DFT results

PF₃ adsorbed on aluminum-terminated RuAl(100) after deposition of 7.4 at./nm² of aluminum, 1.07 nm² cell / rev-vdW-DF2 / shortest bond from adsorbate P to surface Al: 2.52 Å / F-P bond length within the adsorbate: 1.58 Å